First-principles data

Task: estimate the r²SCAN + spin-orbit coupling result for yttrium osmium hydride (YOsH5) (space group Cmcm, No. 63).
Answer: spin splitting of the valence band 0.00 meV, linear spin-splitting coefficient for holes 0.00 eV Å, energy separation of the spin-split conduction bands 0.00 meV and CB spin-splitting coefficient α 0.00 eV Å

Task: estimate the r²SCAN + spin-orbit coupling result for indium tin telluride (In4SnTe7) (space group Pmn2_1, No. 31).
Answer: spin splitting of the valence band 100 meV, energy separation of the spin-split conduction bands 6 meV and CB spin-splitting coefficient α 0.21 eV Å

Q: What does r²SCAN + spin-orbit coupling give for LiPbScO4 (space group Imma)?
A: The spin splitting of the valence band is 0.00 meV, the linear spin-splitting coefficient for holes is 0.00 eV Å, the energy separation of the spin-split conduction bands is 0.00 meV and the CB spin-splitting coefficient α is 0.00 eV Å.

Task: estimate the r²SCAN + spin-orbit coupling result for C14H14N4O7 (space group P21).
Answer: spin splitting of the valence band 0.00 meV and energy separation of the spin-split conduction bands 0.00 meV

Q: What does r²SCAN + spin-orbit coupling give for Rb2Zn5P4 (space group Cmcm)?
A: The spin splitting of the valence band is 0.00 meV, the linear spin-splitting coefficient for holes is 0.00 eV Å, the energy separation of the spin-split conduction bands is 0.00 meV and the CB spin-splitting coefficient α is 0.00 eV Å.

Task: estimate the r²SCAN + spin-orbit coupling result for Ba3(BO3)(PO4) (space group P6_3mc, No. 186).
Answer: spin splitting of the valence band 0.00 meV and energy separation of the spin-split conduction bands 0.00 meV

Q: What does r²SCAN + spin-orbit coupling give for calcium silver vanadium oxide (CaAg2V4O12) (space group P4/nbm, No. 125)?
A: The spin splitting of the valence band is 0.00 meV, the linear spin-splitting coefficient for holes is 0.00 eV Å, the energy separation of the spin-split conduction bands is 0.00 meV and the CB spin-splitting coefficient α is 0.00 eV Å.

Q: What does r²SCAN + spin-orbit coupling give for strontium zinc bromide (SrZnBr4) (space group I4_1/a, No. 88)?
A: The spin splitting of the valence band is 0.00 meV, the linear spin-splitting coefficient for holes is 0.00 eV Å, the energy separation of the spin-split conduction bands is 0.00 meV and the CB spin-splitting coefficient α is 0.00 eV Å.

Task: estimate the r²SCAN + spin-orbit coupling result for intermetallic HfRuZn4 (space group F-43m, No. 216).
Answer: spin splitting of the valence band 56 meV and energy separation of the spin-split conduction bands 110 meV

Q: What does r²SCAN + spin-orbit coupling give for Bi3BS6 (space group Cmc2_1, No. 36)?
A: The spin splitting of the valence band is 16 meV, the linear spin-splitting coefficient for holes is 0.10 eV Å and the energy separation of the spin-split conduction bands is 320 meV.

Task: estimate the r²SCAN + spin-orbit coupling result for potassium manganese nitride (K3MnN3) (space group C2/m, No. 12).
Answer: spin splitting of the valence band 0.00 meV, linear spin-splitting coefficient for holes 0.00 eV Å, energy separation of the spin-split conduction bands 0.00 meV and CB spin-splitting coefficient α 0.00 eV Å

Q: What does r²SCAN + spin-orbit coupling give for Mg2ZrSnO6 (space group R3)?
A: The spin splitting of the valence band is 16 meV and the energy separation of the spin-split conduction bands is 0.00 meV.

Q: What does r²SCAN + spin-orbit coupling give for C13H20N2O5 (space group C2/c, No. 15)?
A: The spin splitting of the valence band is 0.00 meV, the linear spin-splitting coefficient for holes is 0.00 eV Å, the energy separation of the spin-split conduction bands is 0.00 meV and the CB spin-splitting coefficient α is 0.00 eV Å.

Task: estimate the r²SCAN + spin-orbit coupling result for Ba3P4O13 (space group P1).
Answer: spin splitting of the valence band 3 meV and energy separation of the spin-split conduction bands 0.00 meV

Q: What does r²SCAN + spin-orbit coupling give for Ca4Te3Br2 (space group C2/m, No. 12)?
A: The spin splitting of the valence band is 0.00 meV, the linear spin-splitting coefficient for holes is 0.00 eV Å, the energy separation of the spin-split conduction bands is 0.00 meV and the CB spin-splitting coefficient α is 0.00 eV Å.

Task: estimate the r²SCAN + spin-orbit coupling result for BaAu2GeTe2Se2 (space group C2, No. 5).
Answer: spin splitting of the valence band 56 meV and energy separation of the spin-split conduction bands 54 meV

Task: estimate the r²SCAN + spin-orbit coupling result for Ba3(BO3)P (space group P6_3/mmc, No. 194).
Answer: spin splitting of the valence band 0.00 meV, linear spin-splitting coefficient for holes 0.00 eV Å, energy separation of the spin-split conduction bands 0.00 meV and CB spin-splitting coefficient α 0.00 eV Å

Task: estimate the r²SCAN + spin-orbit coupling result for C3H19NNa2O12P2 (space group P-1, No. 2).
Answer: spin splitting of the valence band 0.00 meV, linear spin-splitting coefficient for holes 0.00 eV Å, energy separation of the spin-split conduction bands 0.00 meV and CB spin-splitting coefficient α 0.00 eV Å

Q: What does r²SCAN + spin-orbit coupling give for CaB12C2 (space group Imma)?
A: The spin splitting of the valence band is 0.00 meV, the linear spin-splitting coefficient for holes is 0.00 eV Å, the energy separation of the spin-split conduction bands is 0.00 meV and the CB spin-splitting coefficient α is 0.00 eV Å.

Task: estimate the r²SCAN + spin-orbit coupling result for Au3NbTe2Se2 (space group Cmm2, No. 35).
Answer: spin splitting of the valence band 10 meV, linear spin-splitting coefficient for holes 0.36 eV Å, energy separation of the spin-split conduction bands 0.00 meV and CB spin-splitting coefficient α 0.13 eV Å

Task: estimate the r²SCAN + spin-orbit coupling result for gold indium selenide (AuInSe2) (space group C2, No. 5).
Answer: spin splitting of the valence band 170 meV and energy separation of the spin-split conduction bands 59 meV

Q: What does r²SCAN + spin-orbit coupling give for C8H19AlCl2N2 (space group P2_1, No. 4)?
A: The spin splitting of the valence band is 0.00 meV and the energy separation of the spin-split conduction bands is 0.00 meV.

Task: estimate the r²SCAN + spin-orbit coupling result for OsSbTe (space group P2_1/c, No. 14).
Answer: spin splitting of the valence band 0.00 meV, linear spin-splitting coefficient for holes 0.00 eV Å, energy separation of the spin-split conduction bands 0.00 meV and CB spin-splitting coefficient α 0.00 eV Å

Q: What does r²SCAN + spin-orbit coupling give for CsRb3Tl2F6 (space group C2/m)?
A: The spin splitting of the valence band is 0.00 meV, the linear spin-splitting coefficient for holes is 0.00 eV Å, the energy separation of the spin-split conduction bands is 0.00 meV and the CB spin-splitting coefficient α is 0.00 eV Å.